Simulation summary

When a neutral missing Se atom (V_Se) (next to 2 Au, 2 Ba and 2 Gd) in orthorhombic BaGdAuSe3 in Cmcm (36-atom cell, from the pure elements) is calculated with PET-OMat-S (machine-learned potential), the E_f is 1.6 eV.